Simulation summary

Q: What does a mean-field microkinetic model on RPBE//rev-vdW-DF2 (worse than guessing on published processes) give for MoF5/SiH2I2 thermal ALD of MoSi2 (MoF5 dosed first) on Si-terminated t-MoSi2(112) (t = tetragonal) (doses: 10 Pa for 2 s then 100 Pa for 10 s, with 5 s purges) (remark: this model missed its lab check; growth from the precursor alone may be false; saturation is unsure, as dense layers rebuild the surface; no growth of MoSi2; that may be false, as this functional puts deposition too far uphill)?
A: The net Mo growth per cycle (200 °C) is 0.00 atoms/nm² and the net Si growth per cycle (200 °C) is -0.026 atoms/nm².

Task: estimate the result of a mean-field microkinetic model on RPBE//rev-vdW-DF2 (worse than guessing on published processes) for Mo growth on Mo(111) by thermal ALD, half-cycle A: Mo(CO)6, half-cycle B: O3 (doses: 10 Pa for 2 s then 100 Pa for 10 s, with 5 s purges) (remark: this model missed its lab check; the model has no sink for the precursor's carbon, so any that stays limits growth; saturation is unsure, as dense layers rebuild the surface; self-limited growth, with solid Mo4O11 favoured).
Answer: net Mo growth per cycle (100 °C) 2.4 atoms/nm² and net Mo growth per cycle (200 °C) 9.2 atoms/nm²